Simulation summary

* NbVC (space group P3m1, trigonal), same cell size and shape as TaNbC: AM05 density of states within about 0.2 eV of the Fermi level 0.656 states/eV per atom
* SbAuPdSn (space group P3m1): PBEsol density of states within about 0.2 eV of the Fermi level 0.399 states/eV per atom, mean Fermi velocity 8.652 10⁵ m/s, shear modulus (Hill average) 29.65 GPa, Young's modulus (Hill average) 81.32 GPa, elastic constant C11 136.8 GPa, elastic constant C12 96.90 GPa
* NbWC (space group Pmn21), on the lattice of VWC: revPBE density of states within about 0.2 eV of the Fermi level 0.372 states/eV per atom
* C15 LaPt2 (space group Fd-3m): PW91 density of states within about 0.2 eV of the Fermi level 0.373 states/eV per atom